Q: What does r²SCAN give for SnGaAu2Ba (space group I-4m2)?
A: The imaginary part of the interband dielectric function at 3 eV is 7.2 and the imaginary part of the interband dielectric function at 5 eV is 5.7.

Q: What does r²SCAN give for Y4SnAsS2 (space group Imma)?
A: The imaginary part of the interband dielectric function at 3 eV is 8.7 and the imaginary part of the interband dielectric function at 5 eV is 7.0.